| crystal | case | functional | remark | result |
|---|---|---|---|---|
| a-InGaZnO (In:Ga:Zn = 1:2:1) | O atom (bonded to 1 In and 3 Zn; 3.51 Å from the defect) at an O vacancy holding one H (charge +1; as H on metal; the missing O was bonded to 1 In, 1 Ga and 1 Zn; nearest metals Ga at 1.8 Å, Zn at 2.3 Å, In at 2.6 Å, Ga at 3.2 Å and Zn at 3.3 Å) | r2SCAN | such values missed their lab check; a learned potential made the glass | quadrupole coupling C_Q of ¹⁷O 3.36 MHz; field-gradient asymmetry η 0.56 |
| amorphous In-Ga oxide (In:Ga = 1:2) | O atom (bonded to 2 In and 1 Ga at 1.80 to 2.20 Å), defect-free, quenched sample 7 | LAK on r2SCAN geometries | such values missed their lab check; a learned potential made the glass | quadrupole coupling C_Q of ¹⁷O 5.04 MHz |
| amorphous In-Ga-O with In:Ga = 3:1 | O atom (bonded to 2 In and 1 Ga; 3.58 Å from the defect) at interstitial H (charge -1; as a hydroxyl; nearest metals In at 2.4 Å, Ga at 2.6 Å, In at 2.6 Å, In at 2.7 Å and In at 2.8 Å) | LAK on r2SCAN geometries | such values missed their lab check; a learned potential made the glass; it may ionize in a larger cell; metals trap two of the electrons, and in HSE06 such forms are almost never as stable as charge +1 | quadrupole coupling C_Q of ¹⁷O 3.92 MHz |
| amorphous In-Ga-O with In:Ga = 2:1 | O atom (bonded to 4 In; 3.26 Å from the defect) at interstitial H (charge +1; as a hydroxyl; nearest metals In at 2.5 Å, In at 2.6 Å, In at 2.8 Å, Ga at 2.9 Å and In at 3.0 Å) | r2SCAN | such values missed their lab check; a learned potential made the glass; includes a lasting rearrangement of the glass | quadrupole coupling C_Q of ¹⁷O 1.32 MHz; field-gradient asymmetry η 0.75 |
| a-InGaZnO (In:Ga:Zn = 1:1:4) | O atom (bonded to 2 In and 1 Ga; 3.39 Å from the defect) at interstitial H (charge +1; as a hydroxyl; nearest metals Zn at 2.3 Å, Ga at 2.6 Å, Ga at 2.7 Å, In at 2.9 Å and Zn at 2.9 Å) | r2SCAN | such values missed their lab check; a learned potential made the glass | quadrupole coupling C_Q of ¹⁷O 4.26 MHz; field-gradient asymmetry η 0.57 |
| a-InGaZnO (In:Ga:Zn = 3:2:1) | O atom (bonded to 2 In and 1 Ga; 3.57 Å from the defect) at interstitial H (charge -1; as H on metal; nearest metals Ga at 1.7 Å, In at 2.1 Å, In at 2.1 Å, In at 2.9 Å and Ga at 3.2 Å) | LAK on r2SCAN geometries | such values missed their lab check; a learned potential made the glass; usually not the lowest form at this charge | quadrupole coupling C_Q of ¹⁷O 4.94 MHz |
| amorphous In-Ga-O with In:Ga = 1:5 | O atom (neighbours Ga at 1.81 Å (which has 4 O), In at 2.18 Å (6 O), In at 2.32 Å (5 O); 3.13 Å from the defect) at an O vacancy holding one H (charge -1; as H on metal; the missing O was bonded to 1 In and 2 Ga; nearest metals Ga at 1.7 Å, In at 1.9 Å, Ga at 2.1 Å, Ga at 3.1 Å and Ga at 3.6 Å) | LAK on r2SCAN geometries | such values missed their lab check; a learned potential made the glass; metals trap two of the electrons, and in HSE06 such forms are almost never as stable as charge +1 | quadrupole coupling C_Q of ¹⁷O -3.66 MHz; field-gradient asymmetry η 0.58 |
| amorphous Ga-Zn-O with Ga:Zn = 5:1 | O atom (bonded to 3 Ga at 1.83 to 1.92 Å) (the 2nd highest in coupling of 3 such), quenched sample no. 6, free of defects | LAK on r2SCAN geometries | such values missed their lab check; a learned potential made the glass | quadrupole coupling C_Q of ¹⁷O 5.06 MHz |
| amorphous Ga-Zn-O with Ga:Zn = 2:1 | O atom (bonded to 2 Ga and 1 Zn; 3.75 Å from the defect) at an O vacancy holding one H (charge +1; as H on metal; the missing O was bonded to 3 Ga; nearest metals Ga at 1.6 Å, Ga at 2.7 Å, Ga at 3.2 Å, Ga at 3.4 Å and Zn at 3.4 Å) | LAK on r2SCAN geometries | such values missed their lab check; a learned potential made the glass | quadrupole coupling C_Q of ¹⁷O 4.81 MHz |
| a-InGaZnO (In:Ga:Zn = 10:1:1) | O atom (bonded to 4 In; 2.94 Å from the defect) at an O vacancy holding two H (charge +2; as one H on metal and a hydroxyl; the missing O was bonded to 3 In and 1 Ga; nearest metals Ga at 1.8 Å, In at 2.2 Å, In at 2.5 Å, In at 2.8 Å and In at 3.6 Å) | LAK on r2SCAN geometries | such values missed their lab check; a learned potential made the glass; includes a lasting rearrangement of the glass | quadrupole coupling C_Q of ¹⁷O -2.39 MHz |
| amorphous In-Zn oxide (In:Zn = 1:2) | O atom (bonded to 2 In and 2 Zn at 1.98 to 2.22 Å) (the higher in coupling of 2 such), defect-free, quenched sample 7 | LAK on r2SCAN geometries | such values missed their lab check; a learned potential made the glass | quadrupole coupling C_Q of ¹⁷O 2.56 MHz |
| a-InGaZnO4 (low density, 4.75 g/cc) | O atom (bonded to 2 In and 1 Zn; 1.97 Å from the defect) at an O vacancy (charge +2; the missing O was bonded to 3 In and 1 Ga; nearest metals In at 2.0 Å, In at 2.2 Å, Ga at 2.4 Å, In at 2.8 Å and Zn at 3.6 Å) | r2SCAN | such values missed their lab check; a learned potential made the glass; includes a lasting rearrangement of the glass | quadrupole coupling C_Q of ¹⁷O 4.65 MHz; field-gradient asymmetry η 0.21 |
| amorphous In-Ga-Zn oxide (In:Ga:Zn = 2:3:1) | O atom (bonded to 3 In and 1 Zn; 3.93 Å from the defect) at an O vacancy holding one H (charge +1; as H on metal; the missing O was bonded to 1 In, 1 Ga and 1 Zn; nearest metals In at 1.7 Å, Zn at 2.1 Å, Ga at 2.4 Å, In at 3.2 Å and In at 3.4 Å) | r2SCAN | such values missed their lab check; a learned potential made the glass; includes a lasting rearrangement of the glass | quadrupole coupling C_Q of ¹⁷O -3.96 MHz; field-gradient asymmetry η 0.46 |
| amorphous Ga-Zn-O with Ga:Zn = 1:1 | O atom (bonded to 2 Ga and 1 Zn; 3.17 Å from the defect) at interstitial H (charge -1; as H on metal; nearest metals Zn at 1.6 Å, Ga at 2.1 Å, Ga at 2.4 Å, Zn at 3.0 Å and Zn at 3.1 Å) | HSE06 on r2SCAN geometries | such values missed their lab check; a learned potential made the glass; usually not the lowest form at this charge | quadrupole coupling C_Q of ¹⁷O 5.83 MHz |
| amorphous In-Zn-O with In:Zn = 2:1 | O atom (bonded to 2 In and 1 Zn; to 2 In and 2 Zn without the defect; 3.01 Å from the defect) at an O vacancy (charge 0; the missing O was bonded to 3 In; nearest metals In at 1.3 Å, In at 1.7 Å, In at 3.4 Å, Zn at 3.5 Å and In at 3.5 Å) | HSE06 on r2SCAN geometries | such values missed their lab check; a learned potential made the glass; the structure isn't a minimum in HSE06; it may ionize in a larger cell; includes a lasting rearrangement of the glass | quadrupole coupling C_Q of ¹⁷O 3.81 MHz |
| a-InGaZnO (In:Ga:Zn = 3:1:1) | O atom (bonded to 2 In and 1 Ga; 3.93 Å from the defect) at interstitial H (charge -1; as a hydroxyl; nearest metals Zn at 2.3 Å, In at 2.5 Å, Zn at 2.5 Å, In at 2.7 Å and In at 3.0 Å) | HSE06 on r2SCAN geometries | such values missed their lab check; a learned potential made the glass; metals trap two of the electrons, and in HSE06 such forms are almost never as stable as charge +1 | quadrupole coupling C_Q of ¹⁷O -4.02 MHz |
| a-Ga2O3 | O atom (bonded to 3 Ga; 2.68 Å from the defect) at an O vacancy (charge +2; the missing O was bonded to 3 Ga; nearest metals Ga at 1.9 Å, Ga at 2.1 Å, Ga at 2.4 Å, Ga at 3.5 Å and Ga at 3.5 Å) | LAK on r2SCAN geometries | such values missed their lab check; a learned potential made the glass | quadrupole coupling C_Q of ¹⁷O 5.53 MHz |
| amorphous In-Ga-O with In:Ga = 1:1 | O atom (bonded to 2 In and 1 Ga at 1.91 to 2.11 Å), quenched sample no. 5, free of defects | LAK on r2SCAN geometries | such values missed their lab check; a learned potential made the glass; the sign means little, as η is near 1 | quadrupole coupling C_Q of ¹⁷O -3.93 MHz |
| a-InGaZnO (In:Ga:Zn = 2:1:3) | O atom (bonded to 2 In, 1 Ga and 1 Zn; to 2 In, 1 Ga and 2 Zn without the defect; 3.42 Å from the defect) at interstitial H (charge -1; as H on metal; nearest metals Zn at 1.6 Å, In at 1.9 Å, Zn at 2.4 Å, Zn at 2.5 Å and Ga at 2.9 Å) | r2SCAN | such values missed their lab check; a learned potential made the glass; usually not the lowest form at this charge | quadrupole coupling C_Q of ¹⁷O 2.59 MHz; field-gradient asymmetry η 0.56 |
| amorphous In-Ga-Zn oxide (In:Ga:Zn = 1:3:6) | O atom (bonded to 1 Ga and 2 Zn; 1.96 Å from the defect) at interstitial H (charge -1; as a hydroxyl; nearest metals Zn at 2.2 Å, Zn at 2.4 Å, Ga at 2.4 Å, Zn at 2.7 Å and Zn at 2.8 Å) | LAK on r2SCAN geometries | such values missed their lab check; a learned potential made the glass; metals trap two of the electrons, and in HSE06 such forms are almost never as stable as charge +1; includes a lasting rearrangement of the glass | quadrupole coupling C_Q of ¹⁷O -3.40 MHz |
| amorphous Ga-Zn-O with Ga:Zn = 1:2 | O atom (bonded to 2 Ga and 2 Zn; 3.93 Å from the defect) at interstitial H (charge -1; as H on metal; nearest metals Zn at 1.7 Å, Zn at 1.7 Å, Zn at 2.6 Å, Ga at 2.7 Å and Zn at 2.7 Å) | LAK on r2SCAN geometries | such values missed their lab check; a learned potential made the glass; usually not the lowest form at this charge | quadrupole coupling C_Q of ¹⁷O 2.92 MHz |
| amorphous In-Zn-O with In:Zn = 5:1 | O atom (bonded to 3 In and 1 Zn at 1.95 to 2.19 Å), quenched sample no. 5, free of defects | LAK on r2SCAN geometries | such values missed their lab check; a learned potential made the glass | quadrupole coupling C_Q of ¹⁷O -0.82 MHz |
| a-InGaZnO (In:Ga:Zn = 5:1:3) | O atom (bonded to 3 In and 1 Zn; 2.99 Å from the defect) at an O vacancy (charge +2; the missing O was bonded to 2 In and 2 Zn; nearest metals In at 2.1 Å, Zn at 2.4 Å, In at 2.5 Å, Zn at 2.7 Å and Zn at 2.9 Å) | HSE06 on r2SCAN geometries | such values missed their lab check; a learned potential made the glass; includes a lasting rearrangement of the glass | quadrupole coupling C_Q of ¹⁷O -1.96 MHz |
| a-InGaZnO (In:Ga:Zn = 5:1:6) | O atom (bonded to 2 In and 1 Zn; 2.99 Å from the defect) at an O vacancy with one H 2.7 Å away (charge -1; as H on metal; the missing O was bonded to 2 In and 2 Zn; the metals nearest to the vacant site are In at 1.7 Å, Zn at 1.9 Å, In at 2.0 Å, Zn at 2.7 Å and Ga at 3.6 Å) | r2SCAN | such values missed their lab check; a learned potential made the glass; it may ionize in a larger cell; metals trap two of the electrons, and in HSE06 such forms are almost never as stable as charge +1 | quadrupole coupling C_Q of ¹⁷O 4.18 MHz; field-gradient asymmetry η 0.68 |
| amorphous In-Zn-O with In:Zn = 1:3 | O atom (bonded to 1 In and 3 Zn; 3.04 Å from the defect) at interstitial H (charge -1; as H on metal; nearest metals Zn at 1.6 Å, Zn at 1.7 Å, Zn at 2.7 Å, In at 2.9 Å and Zn at 3.2 Å) | HSE06 on r2SCAN geometries | such values missed their lab check; a learned potential made the glass; usually not the lowest form at this charge; includes a lasting rearrangement of the glass | quadrupole coupling C_Q of ¹⁷O -2.92 MHz |
| a-InGaZnO (In:Ga:Zn = 4:1:1) | O atom (bonded to 3 In and 1 Zn; 2.39 Å from the defect) at two interstitial H from a split H2 (charge 0; as one H on metal and a hydroxyl; the metals nearest to either H are In at 1.8 Å, In at 2.6 Å, In at 2.6 Å, In at 2.6 Å and In at 2.7 Å) | r2SCAN | such values missed their lab check; a learned potential made the glass | quadrupole coupling C_Q of ¹⁷O 4.08 MHz; field-gradient asymmetry η 0.65 |
| amorphous In-Ga-Zn oxide (In:Ga:Zn = 2:1:1) | O atom (bonded to 4 In; 3.46 Å from the defect) at interstitial H (charge -1; as a hydroxyl; nearest metals In at 2.4 Å, Ga at 2.5 Å, In at 2.8 Å, In at 2.8 Å and In at 3.2 Å) | LAK on r2SCAN geometries | such values missed their lab check; a learned potential made the glass; it may ionize in a larger cell; metals trap two of the electrons, and in HSE06 such forms are almost never as stable as charge +1; includes a lasting rearrangement of the glass | quadrupole coupling C_Q of ¹⁷O 2.38 MHz |
| a-InGaZnO (In:Ga:Zn = 1:4:1) | O atom (bonded to 3 Ga at 1.86 to 1.94 Å), quenched sample no. 8, free of defects | LAK on r2SCAN geometries | such values missed their lab check; a learned potential made the glass | quadrupole coupling C_Q of ¹⁷O 5.03 MHz |
| amorphous Ga-Zn oxide (Ga:Zn = 1:5) | O atom (bonded to 4 Zn at 1.96 to 2.13 Å), defect-free, quenched sample 4 | r2SCAN with semicore states | such values missed their lab check; a learned potential made the glass | quadrupole coupling C_Q of ¹⁷O 2.21 MHz |
| amorphous In-Zn-O with In:Zn = 1:1 | O atom (bonded to 1 In and 2 Zn; 2.98 Å from the defect) at an O vacancy (charge +2; the missing O was bonded to 2 In and 2 Zn; nearest metals In at 2.4 Å, In at 2.7 Å, Zn at 2.7 Å, Zn at 2.7 Å and Zn at 2.7 Å) | HSE06 on r2SCAN geometries | such values missed their lab check; a learned potential made the glass | quadrupole coupling C_Q of ¹⁷O -4.17 MHz |
| amorphous In-Zn oxide (In:Zn = 1:5) | O atom (bonded to 4 Zn; 2.91 Å from the defect) at an O vacancy holding one H (charge +1; as H on metal; the missing O was bonded to 2 In and 2 Zn; nearest metals Zn at 2.0 Å, In at 2.2 Å, Zn at 2.3 Å, In at 2.4 Å and In at 2.8 Å) | LAK on r2SCAN geometries | such values missed their lab check; a learned potential made the glass | quadrupole coupling C_Q of ¹⁷O 3.59 MHz |
| a-InGaZnO (In:Ga:Zn = 1:3:2) | O atom (bonded to 1 In, 1 Ga and 2 Zn; 3.57 Å from the defect) at an O vacancy holding one H (charge -1; as H on metal; the missing O was bonded to 2 Ga and 1 Zn; nearest metals Ga at 1.6 Å, Zn at 1.7 Å, Ga at 1.9 Å, Ga at 2.9 Å and Zn at 3.4 Å) | HSE06 on r2SCAN geometries | such values missed their lab check; a learned potential made the glass; it may ionize in a larger cell; metals trap two of the electrons, and in HSE06 such forms are almost never as stable as charge +1 | quadrupole coupling C_Q of ¹⁷O 3.19 MHz |